Calculated properties

| formula | space group | case | functional | remark | result |
|---|---|---|---|---|---|
| monoclinic hafnium oxide | - | Si dopant on a Hf site (Si_Hf), ground-state configuration in each charge state | r2SCAN | the supercell may bias an open shell's anisotropy; not checked against measurements | P_min (q = +1, E_F at VBM), lowest principal value of the elastic dipole tensor P_ij (P > 0 for expansion) -14.8 eV; middle of the three eigenvalues of the elastic dipole P, charge state q = +1, Fermi level pinned at the VBM, P > 0 for expansion -6.5 eV; most positive principal value of the elastic dipole tensor for charge state +1, Fermi level pinned at the VBM (positive for an expansive defect) 0.2 eV |
| diamond-cubic Ge | Fd-3m | Mo on Ge's site, neutral, 2 unpaired electrons, 1e20 defects/cm³ | r²SCAN + T-matrix and Boltzmann transport | this method missed its lab check; leaves out scattering by the defect's spin or reorientation | κ_L at 200 K 58.8 W/(m·K); κ_L at 400 K 31.9 W/(m·K); κ_L at 600 K 22.0 W/(m·K) |
| gaseous AlClBr2 | - | name: dibromochloroaluminium | ωB97X-D3(BJ) | - | Hirshfeld charge on Al 0.48 e; Hirshfeld charge on Cl -0.18 e; Hirshfeld charge on each Br atom -0.15 e |
| bcc Mo(110)/Mo(110) interface with 3.6 × 10¹⁴ C atoms/cm² between the two sides | - | lower layer first, close-packed rows parallel | LAK + Landauer transport | the same calculation in r2SCAN missed its lab check on sharp joins of pure metals; an idealized interface | resistance-area product 0.434 fΩ m²; mean electron reflectance 32.6 %; Landauer conductance divided by cross-sectional area 0.7520 ×10¹⁵ S/m² |
| surface reaction Ru(C₂H₅)(ads) + H(ads) → Ru(ads) + C₂H₆(ads) on Ru(101̄1) | - | - | r²SCAN+rVV10//rev-vdW-DF2 | the same calculation in rev-vdW-DF2 missed its lab check; the saddle is only one stage's, and another may be higher; DFT didn't follow the whole path | E_act vs. separately adsorbed reactants 1.09 eV |
| gaseous BEtCl2 | - | name: dichloro(ethyl)borane | ωB97M-V//ωB97X-D3(BJ) | - | Cl 3p contribution to the hole orbital after ionisation without geometry relaxation 53 %; C 2p contribution to the hole orbital after ionisation without geometry relaxation 32 %; H 1s contribution to the hole orbital after ionisation without geometry relaxation 7 %; root-mean-square orbital radius r_rms of the electron removed by vertical ionization 2.0 Å |
| Hf₀.₅Zr₀.₅O₂:Y (Pca2₁, 6.25% cation-site substitution, 1.56% of O sites vacant for charge balance) | - | Hf₁₅Zr₁₅Y₂O₆₃ SQS (one configuration), (001) film, in-plane strain -3% biaxial, single domain, long axis labelled 1, polarization axis labelled 3 with its sense taken from the fluorite parent | r²SCAN+rVV10 | - | clamped-ion elastic stiffness C33 458 GPa |
| dissociation of adsorbed CH₃O into HCHO* and H* on Si-terminated t-WSi₂(112) (tetragonal) | - | - | harmonic transition-state theory on rev-vdW-DF2 | this method missed its lab check on barriers | log10(k_f/s⁻¹) at 200 °C -4.5; log10(k_f/s⁻¹) at 300 °C -1.5; log10(k_f/s⁻¹) at 400 °C 0.6; log10(k_rev/s⁻¹) at 300 °C, per site at unit coverages 1.3 |
| tantalum phosphide | I4₁md | freestanding 1.09 nm (112) film, 10 atomic layers thick, inequivalent surfaces, Ta termination on top | PBEsol on rescaled r²SCAN geometries | functionals differ widely on its moments | max. site magnetic moment 0.00 μ_B |
| otherwise clean Si(001)-2×1 with rebonded SB steps | - | reaction Br* + H* → HBr(g) (recombinative desorption) at two neighbouring rebonded atoms at a step's foot (Si-Br and Si-H), 4.73 nm² cell | HSE06-D3(BJ)//r²SCAN+rVV10 | r2SCAN+rVV10 missed its lab check on barriers; a structure isn't fully relaxed; no saddle was found; other bonds change too; the steps were kept buckled, though a level form with spins is lower in some methods | activation barrier 3.20 eV |
| a-SiO₂ with 4.1 Si-CH₃ groups/nm² | - | etch step (*O)3Si(CH3) + HF(g) → (*O)2SiF(CH3) + *OH (HF breaking the Si-O back bond), Si site with initial Si-O bond lengths of 1.61, 1.64 and 1.66 Å and Si-C of 1.84 Å, cleavage of the 1.66 Å bond, 1.45 nm² surface cell | HSE06-D3(BJ)//r²SCAN+rVV10 with a CCSD(T) cluster correction | not checked against measurements; may include the release of crowding strain; one patch of a glass that a learned potential made; one site of one small amorphous model | energy change on forming the product from the separated reactants -1.56 eV |
| a 6-atom Ni cluster on hydroxylated α-Al2O3(0001), with 15.3 bridging OH per nm² | - | lowest heaped or upright form | r²SCAN+rVV10 | - | r_min(Ni-Ni) within the cluster 2.24 Å; d_min to surface O 2.00 Å; total Bader charge of the cluster 0.05 e; cluster net spin magnetic moment from Hirshfeld analysis 5.9 μ_B; E_adh (vs. isolated cluster at its as-adsorbed geometry, positive if bound) 2.70 eV |